Simulation summary

Sb in place of one Ru atom in the top plane of the Ru(10-10) surface by rev-vdW-DF2 (remark: this method missed its lab check on pure metals) → substitutional incorporation energy (Sb source: gaseous SbH$_{3}$ minus 3/2 H$_{2}$, Ru sink: crystalline Ru) -3.42 eV, segregation energy ΔE$_{seg}$ referenced to a like site 4.6 Å beneath the surface (negative values favour this site) -3.00 eV
SnO2 (P42/mnm) with Ge on 3.12% of the Sn sites (8.6×10²⁰ cm⁻³), periodic array of neutral dopants, at the undoped r2SCAN lattice, no spin-orbit coupling by LAK on r²SCAN geometries (remark: not checked against measurements) → calculated bandgap of the undoped material 2.192 eV, calculated HOMO–LUMO gap of the doped supercell over the sampled k-points 2.082 eV
zircon-type hafnium silicate, N–H defect pair (N$_\text{O}$–H$_\text{i}$), charge -1, spin 1/2, about C1 symmetry, nucleus: Hf with 8 O at 2.18 to 2.31 Å, with the most spin by HSE06 hybrid DFT (remark: this charge is never the stable one) → integrated spin magnetization in the atom's Voronoi volume 0.645 electrons, atomic s spin population ρ$_{s}$ (PAW sphere) 0.002 electrons, p-projected spin magnetization within the atom's PAW sphere 0.004 electrons, d-projected spin magnetization within the atom's PAW sphere 0.630 electrons
tetragonal ZnNi by RPBE (remark: not checked against measurements) → square of the intraband plasma energy along the a axis 27.1 eV², squared Drude plasma frequency (ħω_p)² along c 56.0 eV²
H$_{3}$PO$_{4}$-promoted Si–N hydrolysis of the silicon nitride model cluster Si(NH$_{2}$)$_{3}$-NHSiH$_{3}$ in water, 3 extra explicit H2O, [etchant] = 1 M, associative pathway by ωB97M-V/SMD//B3LYP-D4 (remark: this method missed its lab check) → ΔG (separated reactants → TS5, H transfer, T = 25 °C) -27.0 kJ mol⁻¹, Gibbs free energy at 25 °C of adduct intermediate Int5 referenced to the infinitely separated reactants -42.1 kJ mol⁻¹, free energy of the sixth transition state (Si-N bond breaking) relative to the isolated reactants at 25 °C -15.8 kJ mol⁻¹, ΔG of the product complex vs. separated reactants (25 °C) -118.5 kJ mol⁻¹
4H-SiC (P63mc) doped with 7.6×10²⁰ cm⁻³ Al (1.56% of the C sublattice), ordered array of neutral impurities on hexagonal (h) sites, 4 nearest-neighbor Si, pure host's r2SCAN lattice, local symmetry 3m, spin-orbit coupling neglected by HSE06 on r²SCAN geometries (remark: not checked against measurements; another form is close in energy, and other methods may prefer it) → shift due to doping of the lowest-lying minority-spin state of the split conduction band minimum (CBM) -0.084 eV, weight of the conduction band minimum (CBM) state in its lowest split level, minority spin 29 %, doping-induced conduction-band-edge shift ΔE$_{c}$ for the second-lowest split component (minority spin) 0.028 eV, minority-spin spectral weight of the second-lowest level of the split conduction band edge 66 %
wz-ZnO with a cation-site Be concentration of 41.7%, zero pressure, one Zn$_{28}$Be$_{20}$O$_{48}$ SQS by HSE06 hybrid DFT (remark: this method missed its lab check) → calculated band gap (counting any defect levels) 3.99 eV
the aqueous cleavage of the Sn-O bond of Sn(OH)3-OSn(OH)3 (a cluster model of SnO2) by HF, no further explicit waters, etchant at 1 mol/L, a path on which the metal first binds the new group by LC-ωPBE-D3(BJ)/SMD//B3LYP-D4 (remark: this method missed its lab check; includes the metal's uptake of water; the metal may hold too few waters; forms with a further bridge, which can be much lower, were left out) → ΔG of the reactant complex vs. separated reactants (25 °C) -0.6 kJ mol⁻¹, ΔG of the first intermediate (bond unbroken, new non-aqua ligand on the metal) vs. separated reactants at 25 °C -52.3 kJ mol⁻¹, TS2 free energy referenced to the free reactants (H-transfer step, T = 25 °C) 12.0 kJ mol⁻¹, G$_{rel}$ of intermediate 2 after coordination of a new non-water ligand to the metal and before bond cleavage (25 °C, reference: separated reactants) -48.1 kJ mol⁻¹, relative Gibbs energy of TS3 (Sn-O scission, 25 °C, separated reactants = 0) -0.8 kJ mol⁻¹, ΔG of the product complex vs. separated reactants (25 °C) -7.6 kJ mol⁻¹
WSi2, step along [1-10] on the (110) surface, C11b structure, unreconstructed, one layer high, from the vicinal (2 2 -1) surface with terraces 15.6 Å wide, second lowest-energy edge termination in PBEsol at midway chemical potentials, whose least coordinated atom is Si with 5 neighbours, stoichiometric by DFT (PBEsol) → decrease in step formation energy per step period upon structural relaxation 272 meV, total coordination deficit per step period relative to the terraces (r$_{cut}$ = 3.13 Å) 4, repeat distance along the step 4.53 Å, height difference between adjacent terraces 2.27 Å
gas-phase reaction NbCl4I → NbCl4 + I by a collision-limit estimate on CCSD(T)//PBE0-D3(BJ) (remark: not checked against measurements) → log₁₀ of the upper-bound high-pressure-limit rate coefficient in s⁻¹ at 200 °C 1.0, log₁₀ of the upper-bound high-pressure-limit rate coefficient in s⁻¹ at 300 °C 3.7, log₁₀ of the upper-bound high-pressure-limit rate coefficient in s⁻¹ at 400 °C 5.6
a-InGaZnO (In:Ga:Zn = 3:1:1), In atom (bonded to 5 O; 3.83 Å from the defect) at an O vacancy (charge 0; the missing O was bonded to 3 In and 1 Ga; nearest metals In at 2.1 Å, In at 2.1 Å, Ga at 2.2 Å, In at 2.4 Å and In at 2.6 Å) by HSE06 on r²SCAN geometries (remark: such values missed their lab check, which had only other elements; a learned potential made the glass; it may ionize in a larger cell) → ¹¹⁵In quadrupolar coupling constant C_Q 211 MHz
wurtzite AlN with 12.5% B and 12.5% La on the cation sublattice, zero pressure, one Al$_{36}$B$_{6}$La$_{6}$N$_{48}$ SQS by r²SCAN+rVV10 → V/N$_{cation}$ 22.41 Å3, lattice parameter ratio c/a 1.575, u$_{avg}$ (wurtzite internal parameter) 0.3797
GaAs (gallium arsenide), Si–vacancy defect pair (Si$_\text{As}$–Va$_\text{As}$), defect charge of 0 by r2SCAN meta-GGA (remark: such values missed their lab check; one k-point can split like atoms by about 0.3 eV) → initial-state As 3d core-level binding energy shift relative to the pristine crystal for an atom 5.3 Å from the defect center (higher value of 2 inequivalent site types at that distance) 0.21 eV, As 3d initial-state CLS (binding-energy scale, perfect-crystal reference) of one atom at a distance of 6.0 Å from the defect centre -0.03 eV
freestanding (001)-oriented Hf$_{0.5}$Zr$_{0.5}$O$_{2}$ thin film 6 cation layers thick, cut from the ferroelectric orthorhombic Pca2_1 phase, polar c axis, layer-by-layer Hf/Zr ordering, coverage of 2 H$_{2}$O on each face with 1 H⁺ relocated from the positive to the negative face, both per 26 Å² by r²SCAN+rVV10 (remark: not checked against measurements) → mean cation–anion bond length in cation layer 1 (numbered from the positively polarized face) 2.137 Å, mean cation–anion bond length in cation layer 2 (numbered from the positively polarized face) 2.141 Å, mean cation–anion bond length in cation layer 3 (numbered from the positively polarized face) 2.140 Å, mean cation–anion bond length in cation layer 4 (numbered from the positively polarized face) 2.139 Å, mean cation–anion bond length in cation layer 5 (numbered from the positively polarized face) 2.140 Å, mean cation–anion bond length in cation layer 6 (numbered from the positively polarized face) 2.138 Å
unsupported (100) nanosheet comprising 2 cationic layers of c-HfO$_{2}$ (Fm-3m), both faces clean, not allowed to lower its symmetry by r²SCAN+rVV10 (remark: not checked against measurements; keeps its phase only while its symmetry is held) → surface energy per unit area (mean of both faces) 3.32 J/m2, energy above the bulk monoclinic (P21/c) polymorph 2838.0 meV per cation, excess energy over the most stable geometry identified for the same slab 1426 meV per cation, magnitude of the vacuum-level step across the film 0.00 eV
Ge(001)-(2×1)-H surface, neutral C atom on Ge's site, cell cross-section 1.28 nm² parallel to the surface by r²SCAN+rVV10 (remark: this method missed its lab check) → ΔE(9→top), negative when favorable -1.28 eV, energy change on moving the atom from the ninth to the second layer -0.35 eV, energy of the atom in the third layer between the dimer rows relative to the ninth layer 0.50 eV, energy change on moving the atom from the ninth to the third layer, beneath a dimer row -0.54 eV, energy of the atom in the fourth layer between the dimer rows relative to the ninth layer 0.33 eV, segregation energy from the ninth to the fourth atomic layer (under a dimer row), negative if favourable -0.37 eV
alpha-Al2O3 (R-3c), vacancy of O, charge +1, spin 1/2, about C2 symmetry, nucleus: Al with 5 O at 1.84 to 1.95 Å, with the most spin, mean of 2 alike by HSE06 hybrid DFT (remark: the isotropic part lacks core polarization) → smallest-magnitude principal component of A(²⁷Al) 127 MHz, intermediate-magnitude principal value of the ²⁷Al hyperfine tensor 127 MHz, largest-magnitude principal value of the ²⁷Al hyperfine tensor 166 MHz
*CO$_{2}$ → *CO + *O on NiSi$_{2}$(111) (Si-terminated) by rev-vdW-DF2 → C-O separation at the saddle point for the dissociating bond 2.02 Å, magnitude of the imaginary vibrational wavenumber at the saddle point, slab kept rigid 69 cm-1, net Bader charge of the adsorbate at the transition state -1.57 e, ZPE correction to the forward barrier -0.05 eV
ZrNi4Zn (F-43m), r2SCAN structure by LAK + Boltzmann transport with a constant relaxation time (remark: the same calculation in r2SCAN missed its lab check on Hall coefficients for a constant mean free path) → normal Hall coefficient at 295 K (low field, negative for n-type conduction) 2.38 ×10⁻¹⁰ m³/C
[Fe(C$_{2}$HO$_{4}$)(H$_{2}$O)$_{5}$]²⁺ in aqueous solution, octahedral, sextet, ligand bound by 1 carboxyl O, protonated at carboxyl O; ligand, in any protonation state: oxalate by B3LYP-D4/C-PCM with no outer waters → Fe–O(carboxyl) distance 1.893 Å, min. Fe–water bond length 2.034 Å, max. iron–water bond length r(Fe–O$_{w}$) 2.090 Å
Zn-doped polar orthorhombic ZrO$_{2}$ (Pca2₁) with Zn on 9.38% of cation sites and charge-compensating vacancies on 4.69% of O sites, zero pressure, one Zr$_{29}$Zn$_{3}$O$_{61}$ SQS by r2SCAN meta-GGA (remark: not checked against measurements) → average high-frequency dielectric constant ε$_{∞}$ 4.89
the gas-phase dissociative electron attachment e⁻ + Ga(tBu) → Ga + tBu⁻ by B2GP-PLYP-D3(BJ)//ωB97X-D3(BJ) (remark: not checked against measurements) → 0 K thermochemical threshold energy 2.35 eV
clean C54-TiSi$_{2}$(001), N atom (bonded to O and N, and to Si and Ti of the surface) of intact adsorbed N2O, adsorbate coverage of 0.64 per nm² by PBEsol ΔSCF on r²SCAN+rVV10 geometries (remark: its lab check passed, but had no case like this; the thin slab distorts; the surface is metastable, as it has a lower form; at best metastable, as a reacted form is lower) → binding energy E$_{b}$ of the nitrogen 1s level with respect to the Fermi energy after calibration to one experimental line 400.17 eV
the reaction Al(CH3)2ClF* → Al(CH3)2Cl* + F* on Al-terminated Al3Ta(110) by rev-vdW-DF2 (remark: this method missed its lab check; the barrier may be too low, as DFT didn't follow the whole path) → forward activation barrier from the adsorbed reactant 1.02 eV